Relaxed structures from a DFT study of amorphous Ru30Si45N25; melt-quenched

They can include metastable forms, forms that only their symmetry keeps from distorting, and reference structures, such as a clean host or a free molecule. Many lattices were held, and may come from another functional. Learned potentials proposed many of the starting structures, and made any amorphous part.

A cell of the glass (35 N, 42 Ru and 63 Si atoms), relaxed in PBEsol with its volume free:
140
Lattice="12.1927 0 0 0 12.1927 0 0 0 12.1927" pbc="T T T"
Ru 11.679 3.659 0.026
Si 3.535 9.347 0.127
Ru 11.478 11.734 0.384
Ru 7.013 10.729 0.46
Si 2.018 5.221 0.625
Si 8.659 5.915 0.619
N 3.405 11.037 0.562
Si 4.884 12.009 0.58
Si 0.774 1.373 0.902
Si 11.918 7.406 0.871
N 0.715 8.855 0.874
Ru 4.365 5.014 0.962
N 8.485 7.604 0.968
N 7.539 1.592 1.173
Si 9.397 10.83 1.159
Ru 5.674 2.561 1.288
N 0.507 5.888 1.252
N 0.216 2.868 1.718
Ru 2.499 2.969 1.668
N 3.752 8.628 1.66
N 10.026 0.204 1.794
Si 0.427 10.247 1.85
Ru 2.308 0.01 1.953
N 8.051 5.055 1.963
Si 3.739 6.942 2.03
Si 6.352 4.616 2.154
N 10.931 7.297 2.324
Ru 6.287 0.33 2.396
Si 8.834 1.354 2.423
Si 9.344 8.009 2.458
N 9.198 9.773 2.636
N 9.665 2.882 2.727
Si 7.436 10.317 2.714
Si 4.165 1.373 2.776
N 1.867 10.398 2.854
Ru 11.769 0.218 3.006
Si 0.115 6.183 2.991
Si 11.383 3.081 3.137
Si 2.938 9.078 3.139
Si 8.417 3.964 3.263
Si 2.98 4.669 3.25
N 11.645 10.339 3.315
N 11.481 4.786 3.602
Ru 5.08 5.88 3.628
N 8.315 7.469 3.736
Si 1.67 1.538 3.803
Si 6.505 7.819 3.795
Ru 2.263 6.88 3.948
Ru 6.339 3.116 4.176
Ru 7.982 0.174 4.328
Ru 6 10.085 4.484
Ru 10.126 10.636 4.458
Ru 3.592 2.754 4.741
Ru 0.782 10.568 4.701
Ru 5.406 0.646 4.838
N 8.949 4.832 4.759
Si 10.18 0.721 4.873
Si 10.699 4.977 5.092
Si 8.821 6.63 5.101
Ru 2.913 12.106 5.107
Ru 11.975 2.059 5.205
Si 1.086 8.428 5.352
Ru 3.468 9.227 5.361
N 10.489 6.599 5.63
Si 8.01 10.247 5.555
Si 5.378 5.056 5.734
Si 7.697 4.002 5.875
Si 7.268 1.567 6.005
Si 3.422 7.027 5.973
Ru 5.688 7.501 6.07
Si 0.799 0.159 6.211
N 11.208 3.792 6.198
N 3.945 4.161 6.32
N 7.71 6.949 6.361
Si 4.803 11.057 6.393
Si 10.323 10.038 6.677
Si 3.846 1.277 6.759
N 2.147 6.23 6.867
N 0.273 8.208 6.936
Si 10.307 2.372 6.994
Si 2.518 10.542 6.975
Ru 5.51 3.067 7.135
Si 10.899 7.292 7.201
Ru 8.932 12.055 7.174
Si 2.761 4.724 7.427
N 9.725 8.53 7.386
Ru 6.646 9.967 7.44
N 1.443 3.656 7.466
Ru 7.03 5.468 7.65
Si 8.05 8.132 7.621
Ru 0.32 10.326 7.582
Si 12.027 4.223 7.678
Ru 5.933 0.482 7.779
Ru 8.196 2.77 7.868
Si 1.027 7.006 8.016
Ru 11.732 0.827 8.087
Si 5.051 8.384 8.165
N 2.845 1.434 8.253
Si 1.34 2.324 8.562
Si 9.172 4.88 8.572
Ru 4.144 10.695 8.794
N 3.532 5.185 8.912
Si 10.52 11.036 8.879
Si 5.161 4.566 8.991
Ru 11.313 5.867 8.988
Si 2.025 12.088 9.022
Si 9.411 1.159 9.179
Si 7.532 11.209 9.197
N 2.002 7.71 9.291
Si 6.502 2.176 9.426
Si 4.142 1.281 9.495
Ru 10.744 3.139 9.546
Si 1.924 9.517 9.486
Ru 6.883 7.929 9.743
N 1.719 3.121 10.127
Si 2.911 6.357 10.067
Si 7.365 5.648 10.177
Ru 0.288 11.083 10.192
Ru 4.035 8.364 10.306
Si 0.633 4.525 10.43
Si 10.052 7.282 10.516
N 8.881 8.559 10.452
Ru 5.786 0.068 10.556
N 5.714 4.931 10.655
Si 5.824 9.833 10.745
Ru 0.468 1.508 10.785
N 9.081 0.64 10.902
Ru 9.529 5.015 10.939
Ru 9.312 10.655 10.889
N 1.799 5.634 11.134
Ru 2.856 0.122 11.227
Ru 5.091 2.982 11.155
Si 5.147 6.527 11.442
Si 10.474 1.532 11.494
Si 2.769 2.515 11.472
N 9.894 3.178 11.566
N 11.232 7.915 11.582
Si 11.942 9.498 11.683
Si 7.574 0.671 11.842
Si 7.907 8.703 11.907

A cell of the glass (35 N, 42 Ru and 63 Si atoms), relaxed in PBEsol with its volume free:
140
Lattice="12.0974 0 0 0 12.0974 0 0 0 12.0974" pbc="T T T"
Si 9.351 5.323 0.093
Ru 3.888 6.687 0.092
Si 3.288 8.93 0.109
Si 0.637 11.725 0.079
Ru 4.368 3.688 0.176
Ru 7.333 3.795 0.538
Ru 5.238 1.115 0.609
N 3.425 2.03 0.64
Ru 7.933 9.436 0.557
Si 5.857 8.039 0.755
Si 10.053 10.444 0.985
N 2.431 5.707 1.144
Si 11.564 6.349 1.058
Ru 5.422 10.474 1.077
Ru 11.534 3.866 1.243
Si 5.732 5.354 1.166
Si 0.385 9.312 1.269
Ru 7.865 12.003 1.374
N 9.863 0.032 1.499
Ru 7.712 6.677 1.473
Ru 1.194 1.313 1.599
Si 10.99 1.296 1.792
Ru 2.025 7.583 1.791
Ru 2.41 10.468 1.752
Si 6.227 2.485 2.301
N 11.062 9.741 2.255
Si 3.524 5.011 2.377
Si 3.658 0.224 2.492
Ru 3.573 2.592 2.527
Si 8.969 8.49 2.514
Si 4.115 8.919 2.469
Si 9.372 4.182 2.724
Ru 5.015 6.828 2.842
Si 1.153 3.656 2.858
Ru 10.247 6.464 3.037
Si 6.287 11.615 2.989
N 7.047 1.135 3.219
Ru 6.765 9.167 3.232
Ru 7.012 4.511 3.347
Si 0.443 6.712 3.337
Ru 11.682 2.146 3.776
N 0.82 5.082 3.946
Si 10.812 9.89 3.938
Si 1.79 1.462 3.97
Si 7.277 6.798 4.015
N 1.7 7.798 3.966
Si 1.821 9.618 4.05
Ru 4.481 10.664 3.961
N 9.854 8.388 4.103
N 10.195 3.536 4.351
Si 4.875 3.551 4.368
N 9.65 11.072 4.437
Ru 2.739 4.544 4.647
Si 11.217 5.003 4.579
Si 3.153 6.843 4.554
N 0.241 10.257 4.59
Si 7.252 1.56 4.865
Si 5.267 8.309 4.882
Si 8.084 10.333 4.854
Ru 3.826 1.164 4.991
N 7.448 3.316 5.055
Ru 5.429 5.768 5.314
Si 9.978 0.175 5.631
N 5.931 0.803 5.637
N 11.37 1.131 5.576
N 8.748 1.346 5.638
Si 9.124 3.027 5.598
Ru 8.428 8.231 5.669
N 2.305 9.744 5.857
Si 5.962 11.123 5.867
Si 3.516 11.033 6.06
Si 0.707 10.379 6.248
N 11.469 5.1 6.258
Si 6.676 4.062 6.535
Ru 3.836 7.875 6.668
Ru 4.38 3.622 6.83
Si 3.036 5.612 6.762
Si 2.713 2.04 6.879
N 1.103 2.647 6.932
Si 5.134 1.421 7.038
Si 12.093 1.271 7.137
N 9.057 3.934 7.082
N 11.732 9.314 7.083
Si 9.964 9.504 7.065
N 9.857 11.302 7.107
Si 0.576 4.249 7.234
N 1.054 11.894 7.154
Si 5.699 6.599 7.45
Ru 7.766 10.843 7.395
Si 10.317 5.02 7.539
N 7.075 7.655 7.63
N 1.643 5.442 7.834
Si 8.772 7.644 7.968
Ru 4.844 10.715 8.084
Si 2.342 11.675 8.364
N 11.444 4.115 8.487
N 9.784 6.339 8.485
Ru 6.364 2.75 8.608
Si 8.764 2.865 8.563
Si 6.431 0.296 8.733
Si 6.76 9.139 8.68
Si 0.13 9.386 8.732
Si 10.312 11.906 8.743
N 2.849 7.464 8.806
N 1.743 10.028 8.86
Ru 3.804 1.351 8.994
N 5.338 5.876 9.029
Si 3.299 9.154 9.023
Ru 10.899 1.962 9.106
Si 1.387 6.524 9.144
N 0.084 7.728 9.303
N 11.01 10.452 9.402
Ru 9.138 9.32 9.549
Ru 8.4 0.808 9.722
Ru 4.308 4.267 9.729
Si 10.486 7.355 9.801
Si 4.171 6.882 9.888
N 0.566 2.724 10.192
Si 11.643 4.222 10.208
Si 7.636 4.354 10.165
Si 2.289 2.48 10.319
Si 4.262 11.325 10.399
N 0.73 5.604 10.55
Ru 5.189 8.902 10.592
Si 5.858 2.655 10.856
Si 7.766 7.821 10.875
Ru 9.604 3.315 11.018
Ru 6.298 6.052 10.976
Ru 1.97 10.192 10.977
N 2.702 3.966 11.178
Si 7.396 11.352 11.237
Ru 11.405 9.917 11.283
Ru 10.374 0.475 11.485
Ru 0.548 7.625 11.482
N 5.639 11.616 11.48
Ru 2.765 0.606 11.615
Si 11.878 2.167 11.69
Si 8.111 1.648 11.989
Ru 9.934 7.647 12.019
Si 1.425 4.858 12.052

A cell of the glass (35 N, 42 Ru and 63 Si atoms), relaxed in PBEsol with its volume free:
140
Lattice="12.1436 0 0 0 12.1436 0 0 0 12.1436" pbc="T T T"
Si 1.665 5.382 0.068
N 1.544 11.764 0.118
Ru 5.159 12.091 0.084
Si 12.112 0.292 0.183
Si 9.249 4.609 0.247
N 11.8 1.973 0.474
Si 4.633 8.088 0.586
N 1.804 3.752 0.733
N 2.665 6.592 0.725
Ru 8.711 9.787 0.709
Si 2.962 0.035 1.01
Ru 8.828 6.856 1.003
Si 11.12 9.873 1.085
Ru 9.247 0.403 1.314
Si 4.91 4.76 1.273
Si 1.937 8.073 1.266
Si 7.144 11.542 1.306
Ru 8.008 2.855 1.491
Ru 3.552 9.81 1.524
N 11.268 11.639 1.463
Si 11.08 6.817 1.552
Si 10.669 2.541 1.731
N 4.357 3.178 1.747
Si 5.55 1.841 1.772
Si 6.934 8.692 1.812
Si 2.648 3.009 2.044
N 2.394 1.266 2.169
Si 7.018 5.583 2.252
Ru 10.153 4.748 2.57
N 7.545 7.199 2.583
N 5.336 5.607 2.726
Ru 12.133 8.406 2.673
Si 9.759 9.176 2.884
Ru 4.394 12.101 2.927
Si 11.245 0.012 3.186
N 8.008 4.505 3.161
Ru 7.242 0.661 3.316
N 6.457 9.238 3.407
Ru 2.58 7.667 3.479
Si 1.335 0.969 3.616
N 2.025 3.672 3.55
Ru 9.632 1.84 3.715
Si 2.813 9.926 3.767
N 10.367 10.714 3.836
Si 11.737 6.119 3.892
Si 6.045 10.828 3.908
Ru 0.08 3.112 3.951
Si 7.383 7.947 4.138
N 10.368 3.648 4.287
Si 9.007 11.765 4.309
Si 5.158 5.715 4.387
N 8.998 8.477 4.368
N 7.755 2.271 4.648
Si 7.468 3.961 4.734
N 3.555 6.241 4.75
N 11.545 7.821 4.707
Ru 1.608 5.276 4.829
Si 4.174 1.077 4.869
N 6.409 6.82 5.02
N 5.761 4.217 5.093
Si 1.079 7.823 5.205
Ru 2.457 11.665 5.219
Ru 2.406 2.631 5.292
Si 10.283 8.765 5.515
Si 7.075 1.061 5.669
N 5.845 10.562 5.663
Si 4.701 3.184 5.997
Si 10.06 3.705 6.01
Ru 10.349 11.023 6.01
N 5.446 1.456 6.148
N 8.482 4.46 6.075
Si 4.201 10.504 6.174
Si 0.182 2.469 6.254
Si 3.209 7.045 6.26
Si 9.82 1.29 6.571
Si 0.483 10.911 6.563
Si 6.31 7.026 6.715
Ru 2.276 9.12 6.769
N 7.142 8.451 7.037
N 8.073 0.919 7.088
Si 2.073 0.987 7.112
Si 1.861 4.482 7.058
N 9.986 7.987 7.071
Si 6.726 10.166 7.088
N 4.653 6.752 7.151
N 8.573 10.463 7.181
Ru 11.748 4.52 7.409
Si 8.184 4.809 7.731
N 6.729 5.688 7.746
Ru 11.785 0.647 7.793
Si 10.729 6.574 7.774
Ru 1.269 6.793 7.762
Si 8.676 8.799 7.894
N 0.569 9.571 7.877
Si 4.917 1.116 7.979
Ru 3.62 3.378 8.016
Si 5 5.191 8.049
Ru 3.335 11.208 8.131
Si 8.158 11.724 8.35
N 9.378 5.758 8.614
N 8.066 3.376 8.681
Ru 3.795 7.77 8.837
Ru 9.911 2.54 8.938
Si 0.138 2.76 8.898
Ru 11.233 8.686 8.94
Ru 7.204 1.639 8.977
Si 2.794 5.68 9.149
Ru 5.955 11.175 9.132
Ru 2.145 1.201 9.362
Si 6.053 8.667 9.416
Ru 1.665 9.211 9.469
Si 0.76 11.492 9.551
Si 10.333 0.363 9.67
Si 10.455 4.664 9.745
Ru 6.185 6.257 9.768
Si 0.274 6.864 9.948
Ru 8.5 9.073 10.114
Ru 4.761 1.887 10.249
Si 2.847 3.308 10.303
N 1.086 2.868 10.383
Si 3.661 11.845 10.372
Si 5.599 4.035 10.471
Ru 8.623 6.233 10.508
Ru 8.044 3.486 10.65
Ru 4.173 9.583 10.745
N 2.712 5.029 10.781
N 11.516 11.725 10.814
Ru 8.197 11.84 10.773
Si 10.444 10.199 10.879
Si 10.023 7.836 11.396
Si 6.499 10.232 11.385
Si 9.256 1.707 11.503
Si 6.751 1.651 11.63
Ru 4.328 6.111 11.602
Ru 11.472 5.535 11.739
Ru 6.719 7.892 11.729
Ru 0.167 8.469 11.755
Si 1.97 10.06 11.798
Si 0.383 3.365 11.909
Ru 6.842 5.228 12.126
